First-principles data

When Mg2 O5 Te1 [Cmcm, orthorhombic] is calculated with MACE-MPA-0 (machine-learned potential), the mean atomic volume is 12.5 Å^3/atom.